Q: What does r2SCAN+rVV10 with HSE06 band edges give for Vac(As) in CaAs [P6̄2m, No. 189] (4h position, fractional coordinates 1/3, 2/3, 0.22)?
A: The (+/0) thermodynamic transition level above the valence band edge is 0.32 eV and the donor ionization energy (+/0) is 0.07 eV.